Computed values

Compound & Symmetry & Case & Method & Remark & Result & expt. \\
\hline
SrSnN2 & P4/nmm & - & DFT (PBE) & - & D$_{calc}$ 5.680 g/cm3; avg. NN distance r$_{NN}$ 2.192 angstrom; unit-cell parameter a 4.017 angstrom; length of lattice vector c 8.490 angstrom; average distance from the Sn site to its 5 nearest neighbors 2.173 angstrom & - \\
AlGaSc$_2$O$_6$ & R3 & - & DFT (PBEsol) & - & D$_{calc}$ 4.600 g/cm3; avg. NN distance r$_{NN}$ 1.938 angstrom; unit-cell parameter a 5.123 angstrom; length of lattice vector c 13.47 angstrom; average distance from the Ga site to its 6 nearest neighbors 2.014 angstrom & - \\
AgO$_2$ & P4$_2$/mnm & - & DFT (PBEsol) & - & D$_{calc}$ 5.557 g/cm3; avg. NN distance r$_{NN}$ 1.689 angstrom; unit-cell parameter a 4.576 angstrom; length of lattice vector c 3.993 angstrom; average distance from the Ag site to its 6 nearest neighbors 2.252 angstrom & - \\
cristobalite-type BAsO$_4$ & - & - & DFT (PBEsol) & - & D$_{calc}$ 3.570 g/cm3; avg. NN distance r$_{NN}$ 1.513 angstrom; unit-cell parameter a 4.523 angstrom; length of lattice vector c 6.809 angstrom; average distance from the B site to its 4 nearest neighbors 1.473 angstrom & density 3.64 g/cm³ (tetragonal, 298 K), a = 4.467, c = 6.79 Å (tetragonal) \\
Sn$_3$SSe$_2$ & Immm & - & DFT (PBEsol) & - & D$_{calc}$ 5.974 g/cm3; avg. NN distance r$_{NN}$ 2.908 angstrom; unit-cell parameter a 4.149 angstrom; b lattice parameter 5.880 angstrom; length of lattice vector c 12.45 angstrom; average distance from the Sn site to its 6 nearest neighbors 2.936 angstrom & - \\
Ta$_3$Nb$_2$C$_5$ & R3m & - & DFT (PBEsol) & - & D$_{calc}$ 9.996 g/cm3; avg. NN distance r$_{NN}$ 2.098 angstrom; unit-cell parameter a 3.612 angstrom; length of lattice vector c 34.79 angstrom; average distance from the Ta site to its 4 nearest neighbors 2.103 angstrom & - \\
Al$_5$YN$_6$ & P2/m & - & DFT (PBEsol) & - & D$_{calc}$ 4.538 g/cm3; avg. NN distance r$_{NN}$ 2.038 angstrom; unit-cell parameter a 5.171 angstrom; b lattice parameter 2.983 angstrom; length of lattice vector c 7.304 angstrom; angle β between the conventional lattice vectors a and c 90.15 deg & - \\
AlMn$_3$Pt$_4$ & Im-3m & - & DFT (PBEsol) & not the ground state & D$_{calc}$ 13.95 g/cm3; avg. NN distance r$_{NN}$ 2.659 angstrom; unit-cell parameter a 6.140 angstrom; average distance from the Pt site to its 8 nearest neighbors 2.659 angstrom & - \\
V$_2$HfN$_3$ & I4/mmm & - & DFT (PBEsol) & - & D$_{calc}$ 9.219 g/cm3; avg. NN distance r$_{NN}$ 2.010 angstrom; unit-cell parameter a 3.009 angstrom; length of lattice vector c 12.83 angstrom; average distance from the V site to its 6 nearest neighbors 2.131 angstrom & - \\
CoPt$_2$Fe & Pmmm & - & DFT (PBEsol) & - & D$_{calc}$ 15.90 g/cm3; avg. NN distance r$_{NN}$ 2.637 angstrom; unit-cell parameter a 2.672 angstrom; b lattice parameter 3.685 angstrom; length of lattice vector c 5.357 angstrom; average distance from the Co site to its 12 nearest neighbors 2.648 angstrom & - \\
SnPbO$_3$ & R3c & - & DFT (PBE) & - & D$_{calc}$ 8.740 g/cm3; unit-cell parameter a 5.860 angstrom; length of lattice vector c 14.33 angstrom; average distance from the Sn site to its 6 nearest neighbors 2.105 angstrom & SnPbO3 (phase not stated): density 8.1 g/cm³ \\
CSi$_3$O$_8$ & C2/m & - & DFT (r2SCAN) & - & D$_{calc}$ 4.079 g/cm3; avg. NN distance r$_{NN}$ 1.654 angstrom; unit-cell parameter a 8.506 angstrom; b lattice parameter 5.109 angstrom; length of lattice vector c 4.202 angstrom; angle β between the conventional lattice vectors a and c 91.64 deg & - \\
cubic SnTiO3 & Pm-3m & - & DFT (PBEsol) & - & D$_{calc}$ 5.999 g/cm3; avg. NN distance r$_{NN}$ 2.112 angstrom; unit-cell parameter a 3.902 angstrom; average distance from the Sn site to its 12 nearest neighbors 2.759 angstrom & - \\
NiAs-type MgS & P6$_3$/mmc & - & DFT (PBEsol) & - & D$_{calc}$ 2.679 g/cm3; avg. NN distance r$_{NN}$ 2.595 angstrom; unit-cell parameter a 3.629 angstrom; length of lattice vector c 6.128 angstrom; shortest Mg nearest-neighbor distance 2.595 angstrom & MgS (cubic, Fm-3m): density 2.68 g/cm³ (theoretical density) \\
CdMnSe2 & I41/amd & - & DFT (PBE) & - & D$_{calc}$ 6.214 g/cm3; avg. NN distance r$_{NN}$ 2.751 angstrom; unit-cell parameter a 7.896 angstrom; length of lattice vector c 11.15 angstrom; average distance from the Cd site to its 6 nearest neighbors 2.861 angstrom & - \\
fcc Pd & - & - & DFT (PBE) & - & D$_{calc}$ 11.55 g/cm3; avg. NN distance r$_{NN}$ 2.787 angstrom; unit-cell parameter a 3.941 angstrom; average distance from the Pd site to its 12 nearest neighbors 2.787 angstrom & density 12 g/cm³ (cubic, 293 K), a = 3.882 Å (fcc, 293 K) \\
HfNbSi$_2$ & Pmmn & - & DFT (PBEsol) & - & D$_{calc}$ 8.308 g/cm3; avg. NN distance r$_{NN}$ 2.624 angstrom; unit-cell parameter a 3.666 angstrom; b lattice parameter 7.535 angstrom; length of lattice vector c 4.740 angstrom; average distance from the Nb site to its 12 nearest neighbors 2.885 angstrom & - \\
Sn$_4$S$_5$Se$_3$ & Pm & 33% unlike-species pairs, Pm ordering & r²SCAN+D3(BJ) & - & D$_{calc}$ 4.979 g/cm3; avg. NN distance r$_{NN}$ 2.609 angstrom; unit-cell parameter a 6.443 angstrom; b lattice parameter 3.723 angstrom; length of lattice vector c 12.12 angstrom; angle β between the conventional lattice vectors a and c 90.02 deg & - \\
CdZnS2 & F-43m & - & DFT (PBE) & - & D$_{calc}$ 4.354 g/cm3; avg. NN distance r$_{NN}$ 2.426 angstrom; unit-cell parameter a 11.39 angstrom & - \\
B$_4$N$_3$Sb & Cm & - & DFT (r2SCAN) & - & D$_{calc}$ 3.941 g/cm3; avg. NN distance r$_{NN}$ 1.574 angstrom; unit-cell parameter a 9.403 angstrom; b lattice parameter 2.624 angstrom; length of lattice vector c 7.588 angstrom; angle β between the conventional lattice vectors a and c 111.3 deg & - \\
CuRh2O4 & Fd-3m & +1.5% uniaxial strain along [110] & DFT (PBEsol) & - & D$_{calc}$ 7.258 g/cm3; avg. NN distance r$_{NN}$ 2.008 angstrom; minimum first-shell distance around Rh 2.031 angstrom; maximum distance from Rh to its first-shell neighbors 2.033 angstrom & - \\
Fe2Ni & P-3m1 & - & DFT (PBE) & - & D$_{calc}$ 8.172 g/cm3; avg. NN distance r$_{NN}$ 2.521 angstrom; unit-cell parameter a 2.525 angstrom; length of lattice vector c 6.270 angstrom; shortest Ni nearest-neighbor distance 2.521 angstrom & - \\
Al$_2$CuRu & P4/mmm & - & DFT (PBE) & - & D$_{calc}$ 6.714 g/cm3; avg. NN distance r$_{NN}$ 2.589 angstrom; unit-cell parameter a 3.073 angstrom; length of lattice vector c 5.724 angstrom; average distance from the Ru site to its 8 nearest neighbors 2.576 angstrom & - \\
Mo & Im-3m & - & DFT (PBE) & - & D$_{calc}$ 10.10 g/cm3; avg. NN distance r$_{NN}$ 2.737 angstrom; unit-cell parameter a 3.160 angstrom; average distance from the Mo site to its 8 nearest neighbors 2.737 angstrom & density 10.22 g/cm³ (at STP), a = 3.15 Å \\